Simulation summary

| Crystal | System | Method | Remark | Result |
|---|---|---|---|---|
| MoSi2N4 on HfSe3 | - | r2SCAN+rVV10 with HSE06 band edges | - | CBO (MoSi$_2$N$_4$ − HfSe$_3$) 1.032 eV |
| AgMg(110)/β-YF3-structured YF$_3$(111) interface | - | r2SCAN+rVV10 | this method failed a lab check: a work of adhesion's change between two substrates | work of separation (WoS) 0.78 J m-2; W$_{ad}$ (capped at 2γ_metal) 0.78 J m-2; contact angle 106 degrees |
| Zn0.5Cd0.5Se/MgSe on InP(001) | - | HSE06 + spin-orbit coupling | - | CBO (MgSe − Zn$_{0.5}$Cd$_{0.5}$Se) 0.932 eV; VBO (Zn$_{0.5}$Cd$_{0.5}$Se − MgSe) 0.841 eV; calculated band gap E$_g$ of Zn$_{0.5}$Cd$_{0.5}$Se 1.751 eV; calculated band gap E$_g$ of MgSe 3.524 eV |
| cubic NiAl(110) on top of monoclinic ZnV$_2$O$_6$(001) | - | r2SCAN+rVV10 | - | minimum atom–atom distance between film and substrate 1.81 Å; interface dipole (ID) 0.28 eV |
| crystalline CdMo on amorphous HfSiO4 with 4.5 O/nm² between them | - | r2SCAN with HSE06 band edges | a learned potential made the glass; doubtful | Φ$_{Bp}$ 3.899 eV |
| Sb-doped type-B NiSi$_2$/Si(111) interface (Sb on Si site) | 0.49·10¹⁴ at./cm² | r2SCAN | a nearly equal site gives another shift; the reference site may not be converged; an idealized interface; this method failed its lab check | interfacial segregation energy (Si bulk reference) -0.36 eV; dopant energy at the interface relative to that in bulk NiSi$_2$ -1.44 eV |
| Pm-3m ScPt(111) on P-3m1 CaMg2Sb2(0001) | - | r2SCAN+rVV10 | this method failed a lab check: work of separation | work of interfacial separation 1.99 J m-2 |
| tetragonal WSi$_2$(110) contact on monoclinic PbTi$_3$O$_7$(001) | - | r2SCAN+rVV10 with HSE06 band edges | this method failed a lab check: a barrier's change between two metals on one substrate | Φ$_{Bn}$ 0.97 eV; Φ$_{Bp}$ 2.31 eV |
| In$_{0.5625}$Ga$_{0.4375}$As$_{0.5625}$Sb$_{0.4375}$/Al$_{0.9375}$Ga$_{0.0625}$As$_{0.0625}$Sb$_{0.9375}$, strained to InAs (110) | - | HSE06 + spin-orbit coupling | - | CBO (Al$_{0.9375}$Ga$_{0.0625}$As$_{0.0625}$Sb$_{0.9375}$ − In$_{0.5625}$Ga$_{0.4375}$As$_{0.5625}$Sb$_{0.4375}$) 1.016 eV; VBO (In$_{0.5625}$Ga$_{0.4375}$As$_{0.5625}$Sb$_{0.4375}$ − Al$_{0.9375}$Ga$_{0.0625}$As$_{0.0625}$Sb$_{0.9375}$) 0.124 eV; calculated band gap E$_g$ of In$_{0.5625}$Ga$_{0.4375}$As$_{0.5625}$Sb$_{0.4375}$ 0.265 eV; calculated band gap E$_g$ of Al$_{0.9375}$Ga$_{0.0625}$As$_{0.0625}$Sb$_{0.9375}$ 1.406 eV |
| cubic CdS(110) on monoclinic HfS$_3$(001) | - | r2SCAN+rVV10 with HSE06 band edges | - | VBO (CdS − HfS$_3$) 0.17 eV; CBO (CdS − HfS$_3$) 0.34 eV |
| pyrochlore La$_2$Zr$_2$O$_7$(110) on tetragonal ZnSnP$_2$(110) | - | r2SCAN+rVV10 with HSE06 band edges | - | VBO (La$_2$Zr$_2$O$_7$ − ZnSnP$_2$) -2.94 eV; CBO (La$_2$Zr$_2$O$_7$ − ZnSnP$_2$) 0.89 eV |
| cubic GaAs(100) on tetragonal CdSnP$_2$(100), coincidence cell 3 | - | r2SCAN+rVV10 with dielectric-dependent hybrid r2SCAN band edges | not checked against measurements | VBO (GaAs − CdSnP$_2$) 0.28 eV; CBO (GaAs − CdSnP$_2$) 0.34 eV |
| Pnma GeS(001) on Fm-3m Cs2GeF6(110) | - | r2SCAN+rVV10 with HSE06 band edges | - | VBO (GeS − Cs$_2$GeF$_6$) 5.27 eV; CBO (GeS − Cs$_2$GeF$_6$) -1.84 eV |
| amorphous Sc$_{0.6}$Ti$_{0.4}$O$_{1.7}$ on ML MoS$_2$ | - | dielectric-dependent PBE0 | a learned potential made the glass; this method failed its lab check | calculated electronic band gap of the insulating layer 5.233 eV |
| MgCu$_2$/Si(001) interface | - | r2SCAN with HSE06 band edges | this method failed its lab check | Φ$_{Bn}$ 0.50 eV; Φ$_{Bp}$ 0.62 eV |
| cubic CrN(100) on top of rhombohedral Cs$_2$O(10-14) | - | r2SCAN+rVV10 | - | minimum atom–atom distance between film and substrate 2.05 Å; interface dipole (ID) 3.62 eV |